Compound	Symmetry	Case	observed	Method	Theoretical bandgap energy [eV]
Fr2AsIBr4	I4mm	-	-	MS0	2.7
LiTiRuBi	F-43m	on the lattice of LiTiRuSb	-	M08-SO	3.8
trigonal SrBi2O6	P-31m	-	optical gap 1.93 eV (diffuse reflectance)	SCAN0	3.7
trigonal InSnSe3	P-31m	-	-	r2SCAN+D3(BJ)	0.4